Formula  Space group  Functional  Remark  Result
HfTa2Ge2Si4  C222  DFT-PBEsol  -  E_form -0.52 eV per atom
YCrO3  R-3c  PET-OMat-S (machine-learned potential)  not the ground state  frequency of the lowest Γ-point optical mode (negative values denote imaginary frequencies) -112.4 cm⁻¹